Crystal, Case, Functional, Remark, Result
In2O3 in the amorphous state, "O atom (bonded to 3 In; 2.98 Å from the defect) at an O vacancy (charge +2; the missing O was bonded to 3 In; nearest metals In at 2.1 Å, In at 2.2 Å, In at 2.5 Å, In at 3.4 Å and In at 3.8 Å)", LAK on r2SCAN geometries, such values missed their lab check; a learned potential made the glass, quadrupole coupling C_Q of ¹⁷O 5.00 MHz
non-crystalline In-Ga oxide of metal composition In:Ga = 3:1, "O atom (bonded to 2 In and 2 Ga; 2.64 Å from the defect) at an O vacancy (charge +2; the missing O was bonded to 2 In and 2 Ga; nearest metals Ga at 2.2 Å, Ga at 2.3 Å, In at 2.3 Å, In at 2.4 Å and Ga at 3.6 Å)", r2SCAN meta-GGA, such values missed their lab check; a learned potential made the glass, quadrupole coupling C_Q of ¹⁷O 1.12 MHz; field-gradient asymmetry η 0.76
non-crystalline In-Ga oxide of metal composition In:Ga = 1:1, "O atom (bonded to 2 In and 1 Ga; 3.64 Å from the defect) at interstitial H (charge +1; as a hydroxyl; nearest metals Ga at 2.5 Å, In at 2.6 Å, In at 2.9 Å, Ga at 3.1 Å and Ga at 3.2 Å)", LAK on r2SCAN geometries, such values missed their lab check; a learned potential made the glass, quadrupole coupling C_Q of ¹⁷O 3.07 MHz
amorphous In-Ga-Zn oxide (In:Ga:Zn = 4:1:1), "O atom (bonded to 2 In and 1 Ga at 1.79 to 2.22 Å), defect-free, quenched sample 5", r2SCAN meta-GGA, "such values missed their lab check; a learned potential made the glass; the sign means little, as η is near 1", quadrupole coupling C_Q of ¹⁷O -3.69 MHz; field-gradient asymmetry η 1
non-crystalline Ga-Zn oxide of metal composition Ga:Zn = 5:1, "O atom (bonded to 3 Ga; 3.66 Å from the defect) at an O vacancy (charge +2; the missing O was bonded to 3 Ga; nearest metals Ga at 2.2 Å, Ga at 2.3 Å, Ga at 2.4 Å, Ga at 2.9 Å and Ga at 3.3 Å)", r2SCAN meta-GGA, such values missed their lab check; a learned potential made the glass, quadrupole coupling C_Q of ¹⁷O 6.00 MHz; field-gradient asymmetry η 0.20
non-crystalline Ga-Zn oxide of metal composition Ga:Zn = 2:1, "O atom (bonded to 1 Ga and 2 Zn; 3.82 Å from the defect) at an O vacancy (charge 0; the missing O was bonded to 3 Ga; nearest metals Ga at 1.6 Å, Ga at 1.7 Å, Zn at 3.4 Å, Zn at 3.4 Å and Ga at 3.5 Å)", r2SCAN meta-GGA, such values missed their lab check; a learned potential made the glass; includes a lasting rearrangement of the glass, quadrupole coupling C_Q of ¹⁷O 5.44 MHz; field-gradient asymmetry η 0.33
non-crystalline In-Zn oxide of metal composition In:Zn = 2:1, "O atom (bonded to 4 In; 2.12 Å from the defect) at an O vacancy holding two H (charge +2; as one H on metal and a hydroxyl; the missing O was bonded to 3 In and 1 Zn; nearest metals In at 2.1 Å, In at 2.1 Å, In at 2.6 Å, Zn at 2.9 Å and In at 3.2 Å)", LAK on r2SCAN geometries, such values missed their lab check; a learned potential made the glass, quadrupole coupling C_Q of ¹⁷O 2.67 MHz
amorphous In-Zn oxide (In:Zn = 5:1), "O atom (bonded to 3 In at 2.16 to 2.18 Å), defect-free, quenched sample 5", HSE06 on r2SCAN geometries, such values missed their lab check; a learned potential made the glass, quadrupole coupling C_Q of ¹⁷O 5.59 MHz
non-crystalline In-Ga oxide of metal composition In:Ga = 2:1, "O atom (bonded to 3 In and 1 Ga; to 2 In and 1 Ga without the defect; 3.01 Å from the defect) at interstitial H (charge +1; as a hydroxyl; nearest metals Ga at 2.5 Å, In at 2.7 Å, In at 2.8 Å, Ga at 3.1 Å and In at 3.1 Å)", HSE06 on r2SCAN geometries, such values missed their lab check; a learned potential made the glass; includes a lasting rearrangement of the glass, quadrupole coupling C_Q of ¹⁷O 2.76 MHz
non-crystalline Ga-Zn oxide of metal composition Ga:Zn = 1:5, "O atom (bonded to 1 Ga and 3 Zn; 2.68 Å from the defect) at interstitial H (charge -1; as H on metal; nearest metals Zn at 1.7 Å, Ga at 1.8 Å, Zn at 2.2 Å, Zn at 3.0 Å and Zn at 3.1 Å)", LAK on r2SCAN geometries, such values missed their lab check; a learned potential made the glass; usually not the lowest form at this charge, quadrupole coupling C_Q of ¹⁷O 2.50 MHz
amorphous In-Ga-Zn oxide (In:Ga:Zn = 1:2:1), "O atom (neighbours Ga at 1.83 Å (which has 4 O), Zn at 1.92 Å (4 O), Ga at 1.97 Å (4 O), Zn at 2.37 Å (5 O); 2.63 Å from the defect) at interstitial H (charge -1; as H on metal; nearest metals Ga at 1.6 Å, Ga at 2.7 Å, Ga at 2.9 Å, Zn at 3.2 Å and Zn at 3.4 Å)", r2SCAN meta-GGA, such values missed their lab check; a learned potential made the glass; usually not the lowest form at this charge, quadrupole coupling C_Q of ¹⁷O 3.91 MHz; field-gradient asymmetry η 0.44
non-crystalline Ga-Zn oxide of metal composition Ga:Zn = 1:1, "O atom (bonded to 1 Ga and 3 Zn; 3.08 Å from the defect) at interstitial H (charge +1; as a hydroxyl; nearest metals Zn at 2.4 Å, Zn at 2.4 Å, Zn at 2.4 Å, Zn at 2.7 Å and Ga at 2.7 Å)", HSE06 on r2SCAN geometries, "such values missed their lab check; a learned potential made the glass; the sign means little, as η is near 1", quadrupole coupling C_Q of ¹⁷O -2.98 MHz
non-crystalline In-Ga oxide of metal composition In:Ga = 1:5, "O atom (bonded to 3 Ga; 2.61 Å from the defect) at interstitial H (charge -1; as H on metal; nearest metals Ga at 1.5 Å, Ga at 2.7 Å, Ga at 2.8 Å, Ga at 2.9 Å and Ga at 3.1 Å)", LAK on r2SCAN geometries, such values missed their lab check; a learned potential made the glass; usually not the lowest form at this charge, quadrupole coupling C_Q of ¹⁷O 5.70 MHz
amorphous 2:3:1 indium-gallium-zinc oxide, "O atom (bonded to 1 In, 1 Ga and 1 Zn; 3.43 Å from the defect) at an O vacancy (charge +2; the missing O was bonded to 1 In and 2 Ga; nearest metals Ga at 2.4 Å, In at 2.5 Å, Ga at 3.4 Å, In at 3.4 Å and Ga at 3.4 Å)", HSE06 on r2SCAN geometries, such values missed their lab check; a learned potential made the glass; includes a lasting rearrangement of the glass, quadrupole coupling C_Q of ¹⁷O 4.99 MHz
non-crystalline In-Zn oxide of metal composition In:Zn = 1:1, "O atom (bonded to 1 In and 3 Zn; 2.89 Å from the defect) at an O vacancy with one H 2.3 Å away (charge -1; as H on metal; the missing O was bonded to 1 In and 3 Zn; the metals nearest to the vacant site are In at 1.9 Å, Zn at 2.0 Å, Zn at 2.2 Å, Zn at 2.2 Å and In at 3.0 Å)", HSE06 on r2SCAN geometries, "such values missed their lab check; a learned potential made the glass; it may ionize in a larger cell; metals trap two of the electrons, and in HSE06 such forms are almost never as stable as charge +1", quadrupole coupling C_Q of ¹⁷O 3.74 MHz
amorphous 5:1:6 indium-gallium-zinc oxide, "O atom (bonded to 2 In and 2 Zn at 1.92 to 2.52 Å), defect-free, melt-quenched sample 7", HSE06 on r2SCAN geometries, such values missed their lab check; a learned potential made the glass, quadrupole coupling C_Q of ¹⁷O 3.79 MHz